bare rutile GeO2(110), etch step SOCl2(g) → Cl (on 1 Ge) + SOCl (on 1 Ge and 1 O) (SOCl2 breaking its S-Cl bond), 1.07 nm² cell by r2SCAN+rVV10 (remark: sensitive to the slab's thickness) => Cl-S distance at the transition state (a bond that the reaction breaks) 2.57 Å
Nb (Im-3m), Sn on Nb's site at the 1/2⟨111⟩ screw dislocation, Burgers vector 1/2⟨111⟩, line along ⟨111⟩, one defect per 8.5 Å of line by RPBE on PBEsol geometries (remark: the same calculation in r2SCAN missed its lab check in other metals; only the best place tried, as it's hardly bound or is repelled) => binding energy to the dislocation (positive if they attract) -0.04 eV
elementary step Si$_2$H$_6$_ad → 2 SiH$_3$_ad on Mo(110) with a Br precoverage of 3.6 × 10¹⁴ atoms/cm², surface cell area 1.12 nm² by RPBE//rev-vdW-DF2 (remark: an adsorbed state may be short-lived; the barrier may be far too high, as the path may not begin at the reactant's lowest pose; only an estimate, as no saddle converged) => reverse activation barrier from the separately adsorbed products 0.80 eV
SiH$_3$ on Si-terminated Mo$_3$Si(110) with 4.4 Cl atoms per nm² preadsorbed, surface cell area 1.35 nm² by rev-vdW-DF2 (remark: this method missed its lab check on clean surfaces) => formation energy (against SiH4(g) and H2(g)) -1.34 eV, change in adsorption energy from the clean surface (positive if weaker) -0.16 eV
HfSiO4 (I41/amd), N on O's site next to N on O's site, charge -1, spin 1/2, about C1 symmetry, nucleus: Hf with 2 N at 2.03 to 2.24 Å and 6 O at 2.15 to 2.36 Å, 2.24 Å from the atom with the most spin by DD-PBE0 on HSE06 geometries (remark: this charge is never the stable one; the isotropic part lacks core polarization) => isotropic ¹⁷⁷Hf hyperfine coupling a -20.5 MHz, axial ¹⁷⁷Hf hyperfine coupling b (A∥ = a + 2b) -0.60 MHz
MoO$_2$Br$_2$ + GeH$_4$ → MoH(O)$_2$Br + GeH$_3$Br ligand-exchange transition state in the gas phase, reaction path with 2S+1 = 1 by ωB97X-D3(BJ) => Mo-Br distance (breaking bond) 2.62 Å, Mo-Br Mayer bond order (breaking bond) 0.67, Ge-H distance (breaking bond) 1.80 Å, Ge-H Mayer bond order (breaking bond) 0.36, Mo-H distance (forming bond) 1.78 Å, Mo-H Mayer bond order (forming bond) 0.53
glassy ZrO$_2$, reaction Zr-O + H2S → Zr-SH + H-O of one molecule with one Zr-O bond, final state of the reaction at one typical site: 2.18 Å bond, attacked Zr with 7 O neighbors, leaving O with 3 Zr neighbors, angles to the bond 102° and 103° by r2SCAN+rVV10 (remark: a learned potential made the glass; other bonds change too; the attacked bond doesn't fully break) => Bader charge of the attacked Zr 2.65 e, Bader charge of the leaving O -1.34 e, Bader charge of the molecule's S -0.62 e, Bader charge of the transferred H 0.64 e
Ta$_5$N$_6$ (P6$_3$/mcm), neutral vacancy on the N sublattice, μ_N taken from the elemental phase by PBEsol on rescaled r2SCAN geometries (remark: not checked against measurements; the real crystal is probably full of vacancies, unlike this ideal one) => formation energy 2.8 eV
ordered Ga$_{0.25}$Al$_{0.75}$P (P-43m), B atom occupying an Al lattice site, ordered phase of the alloy by DD-RSH-CAM => only stable charge 0.00 e
a-SiO$_2$ terminated by OH at an areal density of 4.1 nm⁻², band of the C-C stretch of CH3 bonded to C (mixed with the N-C stretch of CH2 bonded to C and N; the lower in wavenumber of 2 such; one mode per cell) at the reacting site before the step O-H* + (O)2Hf(NEtMe)2* → (O)3Hf(NEtMe)* + HNEtMe (earlier: Hf(NEtMe)4 binds at O-H and loses NEtMe as HNEtMe, then the grafted group loses NEtMe as HNEtMe to another O-H), cell area 1.5 nm² by r2SCAN+rVV10 (remark: such values missed their lab check in r2SCAN+rVV10; one small patch, and a learned potential made the glass) => harmonic wavenumber 899 cm-1, harmonic wavenumber with D in place of H 742 cm-1
a-InGaZnO (In:Ga:Zn = 5:1:6), O atom (bonded to 1 In and 3 Zn; 3.18 Å from the defect) at interstitial H (charge -1; as a hydroxyl; nearest metals Zn at 2.5 Å, Zn at 2.6 Å, Ga at 2.7 Å, In at 2.7 Å and In at 2.8 Å) by HSE06 on r2SCAN geometries (remark: such values missed their lab check; a learned potential made the glass; it may ionize in a larger cell; metals trap two of the electrons, and in HSE06 such forms are almost never as stable as charge +1; includes a lasting rearrangement of the glass) => quadrupole coupling C_Q of ¹⁷O -3.20 MHz
BaZrO$_3$ (perovskite, 8 f.u. cell, 1 Zn in place of Ba), σ = 0, P1, pseudocubic axes sorted a ≤ b ≤ c by DFT-LDA (remark: the same calculation in r2SCAN+rVV10 missed its lab check; the cell is polar, so this may be a frozen ferroelectric's response) => soft-mode frequency along a 228 cm-1, soft-mode frequency along b 196 cm-1, soft-mode frequency along c 206 cm-1, soft-mode share of the ionic permittivity along a 0.20, soft-mode share of the ionic permittivity along b 0.17, soft-mode share of the ionic permittivity along c 0.12
H_O (one H on an O site) in amorphous In-Hf-Zn oxide with In:Hf:Zn = 3:1:2, E$_F$ at the CBM, chemical potentials referenced to ½O$_2$ and ½H$_2$ by DD-PBE0 (remark: a learned potential made the glass; not checked against measurements; some of its traps are shallow in r2SCAN, and may ionise in a larger cell; at some sites another trap is over 1 eV lower) => standard deviation over sites of the formation energy (charge -1) 0.80 eV
reaction O$_2$* → 2 O* on Ir(211) precovered with 1.6 hfac per nm², 1.82 nm² cell, hfac: hexafluoroacetylacetonate by rev-vdW-DF2 (remark: this method missed its lab check on clean surfaces' barriers) => activation barrier from the adsorbed reactant 0.01 eV, reverse activation barrier from the separately adsorbed products 2.02 eV
wet chemical oxidation of the Si-Ge bond in SiGe (cluster model Si(OH)$_3$-GeH$_3$) by ClO⁻ in water, extra explicit H2O: 3, etchant: 1 mol/L, mechanism: one-step oxidation by ωB97M-V/C-PCM//B3LYP-D4 (remark: this method missed its lab check; only the oxidant's O transfer was searched, and its Cl transfer may be much faster; ωB97M-V's barriers for Ge and SiGe are far above those from measured etch rates) => Gibbs energy barrier at 25 °C (largest rise from the reactants or any minimum reached first) 37.2 kJ/mol, log10 of the Eyring rate per bond in s⁻¹ (25 °C, 1 mol/L of etchant) 6.3
Si(100)(2×1) with two H atoms per dimer (one on each Si), etch step (*Si)2(*SiH)SiBr + HBr(g) → (*Si)(*SiH)SiBr2 + *SiH (HBr breaking the Si-Si back bond), 1.18 nm² surface cell by HSE06-D3(BJ)//r2SCAN+rVV10 (remark: its k-points omit Γ, so the gap may be too wide) => theoretical gap of the thin slab with its surface states (before the step) 2.10 eV, highest occupied level of the slab (before the step, relative to vacuum) -5.71 eV, lowest unoccupied level of the slab (before the step, relative to vacuum) -3.61 eV, theoretical gap of the thin slab with its surface states (after the step, with any gaseous product gone) 2.20 eV, highest occupied level of the slab (after the step, with any gaseous product gone, relative to vacuum) -5.90 eV, lowest unoccupied level of the slab (after the step, with any gaseous product gone, relative to vacuum) -3.70 eV
clean Cu(111) + 27.3 H/nm², recoil ejection of H from the surface, H recoil perpendicular to and away from the surface, outermost site, 3 H–Cu surface bonds, cell area 0.66 nm², 0 K by r2SCAN meta-GGA (remark: this method missed its lab check on differences between elements' cohesive energies) => frozen-atom removal energy (to take neutral H far away with every atom frozen) 2.51 eV
Ge(OSiH$_3$)$_2$(SiH$_3$)-SiH$_3$ + H$_2$O$_2$ reaction in water (Ge–Si bond oxidation, cluster model of SiGe under native oxide), stepwise oxidative pathway, 1 M etchant, 3 added explicit waters by ωB97M-V/SMD//B3LYP-D4 (remark: this method missed its lab check; no saddle was found, so a constrained structure stands in for it; in ωB97M-V/SMD it lies below a neighboring minimum, so is no barrier from that side) => Gibbs energy of the second transition state relative to the separated reactants (Ge-Si breaks, 25 °C) 78.5 kJ/mol
reaction ScCl3* + Si* → ScCl2* + SiCl* on Sc/Si-terminated ScSi(010) (axes c < a < b) by rev-vdW-DF2 (remark: close to its periodic image, so may depend on the cell's size) => Sc-Cl distance in the transition state (breaking bond) 4.10 Å, Cl-Si distance in the transition state (forming bond) 2.54 Å, magnitude of the transition state's imaginary frequency (rigid slab) 68 cm-1, net Bader charge on the adsorbate in the transition state -1.26 e, zero-point correction to the forward barrier -0.02 eV
zinc selenide, native Se interstitial, M$_{tot}$ = 1 μ_B at q = +1, M$_{tot}$ = 0 μ_B at q = 0 by r2SCAN meta-GGA (remark: from an extrapolated curve; such barriers missed their lab check, and real ones can be far lower) => Marcus capture barrier (electron capture at charge +1) 1.79 eV, classical capture barrier from the configuration-coordinate curves (hole capture at charge 0) 0.01 eV, Marcus capture barrier (hole capture at charge 0) 0.02 eV
interstitial O at the interfaces of SiO$_2$ on both polar surfaces of Al$_{0.25}$Ga$_{0.75}$N, 5.1 Å into the Al0.25Ga0.75N from interface 2, the N face, (000-1), of Al0.25Ga0.75N against SiO2, bonded to 2 Al + 2 Ga at charge +2, bonded to 3 Al at charge -2 by TASK (remark: one site in one model; a metastable level in HSE06; the same calculation in HSE06 missed its lab check) => transition level above valence band of Al0.25Ga0.75N (0/-1) 2.72 eV
2-atom Fe nanocluster on a single-layer 1T-HfS$_2$ nanosheet, minimum-energy configuration found, non-reacted with the surface by HSE06+D3(BJ)//r2SCAN+rVV10 (remark: the same calculation in r2SCAN+rVV10 missed its lab check; rests on an intact structure that is metastable against reacting with the surface) => binding energy per atom against isolated adatoms (positive if bound) -0.40 eV, energy to detach one atom as an isolated adatom -0.81 eV, binding energy per atom against free atoms (positive if bound) 2.23 eV
polar Pca2₁ phase of Hf$_{0.25}$Zr$_{0.75}$O$_2$ with 3.12 cat.% Si, σ = 0, one Zr$_{24}$Hf$_7$SiO$_{64}$ SQS supercell, coherent polarization reversal with polar/spacer layer exchange by DFT (PBEsol) (remark: not checked against measurements) => energy of the reversed state relative to the start, with the dopants left in place 0.6 meV per formula unit, spontaneous polarization (half the charge switched along c) 49.0 μC/cm²
amorphous In-Ga-Zn oxide (In:Ga:Zn = 2:1:3), O atom (neighbours Ga at 1.78 Å (which has 4 O), Zn at 1.88 Å (4 O), Zn at 1.97 Å (4 O)), defect-free, quenched sample 7, 1 eV broadening, energy scale calibrated to ZnO's measured peak by r2SCAN with half a core hole (remark: such values missed their lab check; a learned potential made the glass) => onset of the O K-edge absorption (where the cross-section reaches 0.25 Mb) 532.13 eV, centroid of the O K-edge absorption (over 528 to 548 eV) 539.15 eV, peak energy of the O K-edge absorption (1st of 2 peaks) 534.9 eV, peak energy of the O K-edge absorption (2nd of 2 peaks) 538.5 eV